## TiSi4C5 (space group Imm2)
GW (G₀W₀@r²SCAN) results
calculated largest eigenvalue gap in the neighborhood of the Fermi level: 1.913 eV
calculated E_LUMO − E_HOMO: 1.913 eV

## chalcopyrite ZnSiAs2 (space group I-42d)
vdW-DF results
calculated largest eigenvalue gap in the neighborhood of the Fermi level: 1.250 eV
calculated E_LUMO − E_HOMO: 1.250 eV
expt.: band gap 1.7 eV (chalcopyrite, 298 K)

## ordered In0.4Al0.6P0.2As0.8 (space group P1), neutral antisite P on the In sublattice (next to 4 As), supercell of 30 atoms
mTASK results
calculated largest eigenvalue gap in the neighborhood of the Fermi level: 1.017 eV
calculated E_LUMO − E_HOMO: 0.874 eV

## ordered In0.75Al0.25N (space group Pc), P-for-N substitution (site 4 of 4), sublattice concentration 1/16
HSE06 results
calculated largest eigenvalue gap in the neighborhood of the Fermi level: 1.269 eV
calculated E_LUMO − E_HOMO: 1.269 eV

## AgCu2PS4 (space group Pmn21)
HISS results
calculated largest eigenvalue gap in the neighborhood of the Fermi level: 3.205 eV
calculated E_LUMO − E_HOMO: 3.205 eV

## wolframite-type ScTaO4, Cu-for-Sc substitution, sublattice concentration 1/4
DD-r²SCANH results
calculated largest eigenvalue gap in the neighborhood of the Fermi level: 3.010 eV
calculated E_LUMO − E_HOMO: 2.894 eV
net spin magnetic moment per cell: 2 μB
max. atomic spin moment ms: 1.186 μB

## YSc2In3N6 (space group Pmmm), O-for-N substitution (next to 2 In and 4 Sc), sublattice concentration 1/12
HSE06 results
calculated largest eigenvalue gap in the neighborhood of the Fermi level: 0.897 eV
calculated E_LUMO − E_HOMO: 0.000 eV

## Ba3SrNb2O9 (space group P-3m1), Se substituting for Nb, 1 in 4
HISS results
calculated largest eigenvalue gap in the neighborhood of the Fermi level: 2.029 eV
calculated E_LUMO − E_HOMO: 1.775 eV
net spin magnetic moment per cell: 1 μB
max. atomic spin moment ms: 0.168 μB

## Cs3As2Cl9 (space group P-3m1), K-for-Cs substitution (site 2 of 2), 11.1% K substitution
r2SCAN results
calculated largest eigenvalue gap in the neighborhood of the Fermi level: 2.769 eV
calculated E_LUMO − E_HOMO: 2.769 eV

## ordered Sc0.75Al0.25N (space group Pmmm)
revPBE0 results
calculated largest eigenvalue gap in the neighborhood of the Fermi level: 2.025 eV
calculated E_LUMO − E_HOMO: 2.025 eV

## hexagonal ZnIn2S4 (space group P-3m1), Pb-for-In substitution (6-fold site), sublattice concentration 1/12
DD-RSH-CAM results
remark: doubtful
calculated largest eigenvalue gap in the neighborhood of the Fermi level: 0.793 eV
calculated E_LUMO − E_HOMO: 0.793 eV
net spin magnetic moment per cell: 1 μB
expt.: undoped ZnIn2S4 (phase not stated): band gap 2.4 eV

## orthorhombic perovskite CaZrO3, Sr-for-Zr substitution, sublattice concentration 1/8
r2SCAN results
calculated largest eigenvalue gap in the neighborhood of the Fermi level: 3.550 eV
calculated E_LUMO − E_HOMO: 0.810 eV

## ordered Mg0.125Zn0.875S0.625Se0.375 (space group Cm), Te-for-S substitution (site 3 of 5), sublattice concentration 1/10
HSE06 results
calculated largest eigenvalue gap in the neighborhood of the Fermi level: 2.424 eV
calculated E_LUMO − E_HOMO: 2.424 eV

## Ga2AlAsSb2 (space group Cm), Ge-for-Al substitution, sublattice concentration 1/6
r²SCAN+D3(BJ)-ATM results
calculated largest eigenvalue gap in the neighborhood of the Fermi level: 0.495 eV
calculated E_LUMO − E_HOMO: 0.000 eV

## Rb2ScAgF6 (space group I4/mmm), Br substituting for F, 1 in 18
HLE17 results
calculated largest eigenvalue gap in the neighborhood of the Fermi level: 4.316 eV
calculated E_LUMO − E_HOMO: 4.316 eV

## HCrO2 (space group Cc), neutral H interstitial, supercell of 32 atoms
DD-r²SCANH results
calculated largest eigenvalue gap in the neighborhood of the Fermi level: 2.905 eV
calculated E_LUMO − E_HOMO: 0.000 eV
expt.: HCrO2 (phase not stated): optical gap 3.0 eV (n-type inner layer of passive film on Cr, pH 8.5 buffer, photocurrent spectroscopy)